First-principles data

Calculations on Hg2IBr [I4mm] with r2SCAN+rVV10 yield a mass density of 7.74 g cm⁻³, a decomposition energy (negative if stable) of 4 meV atom⁻¹ and a cohesive energy of the solid of 1.49 eV/atom. Calculations on Ni<sub>3</sub>Ge<sub>2</sub>P [Cmcm, #63] with r²SCAN yield a net magnetization of 0.00 μB/atom. Calculations on La<sub>2</sub>CTe [R-3m, #166] with r2SCAN+rVV10 yield a cell volume per atom of 26.9 Å³ per atom. With r²SCAN, we obtain for NbIrSi [Pnma] a bulk modulus B<sub>0</sub> of 263 GPa. With HSE06, we obtain for Ba<sub>2</sub>BeBiN [P2<sub>1</sub>/m, #11] (remark: relaxed again into space group Cmcm, with a volume 11% larger than its try's) a bulk modulus calculated with the HSE06 hybrid functional of 22 GPa, a shear modulus (HSE06) of 8 GPa and a modulus of elasticity (HSE06) of 21 GPa. Calculations on AlSbO<sub>3</sub> [R-3, #148] with r2SCAN+D4 yield a net magnetization of 0.00 μB/atom. With r²SCAN, we obtain for MnCo<sub>4</sub>P [P3m1, #156] a net magnetization of 1.64 μB/atom. With GGA-PBE, we obtain for Ru3Si2U [P6/mmm] a cell volume per atom of 16.0 Å³ per atom.